Simulation summary

HSE06 on r2SCAN geometries run on In2O3 in the amorphous phase, In atom (bonded to 5 O; 3.04 Å from the defect) at an O vacancy (charge 0; the missing O was bonded to 3 In; nearest metals In at 1.5 Å, In at 1.8 Å, In at 3.0 Å, In at 3.6 Å and In at 3.7 Å) (remark: such values missed their lab check, which had only other elements; a learned potential made the glass) finished: ¹¹⁵In quadrupole coupling C_Q (eQV_zz/h) = -312 MHz
r2SCAN + transition-state theory with r2SCAN vibrations run on dihafnium silicide (Hf2Si) (I4/mcm), at stoichiometry (remark: this method missed its lab check on diffusion in compounds; a lower path may exist) finished: in-plane (basal) diffusion activation energy Q at 300 °C for net transport of entire formula units (not tracer diffusion) = 6.31 eV, log10 D of whole formula units (D in cm²/s, net transport, not tracer) at 100 °C, perpendicular to the c axis = -84.1, log10 D of whole formula units (D in cm²/s, net transport, not tracer) at 300 °C, perpendicular to the c axis = -54.4, log10 D of whole formula units (D in cm²/s, net transport, not tracer) at 400 °C, perpendicular to the c axis = -46.1, basal-plane Arrhenius prefactor of the formula-unit diffusivity for net mass transport, non-tracer = 10 cm²/s, basal-plane activation volume for net diffusive transport of whole formula units (not tracer diffusion) = 0.63 atomic volumes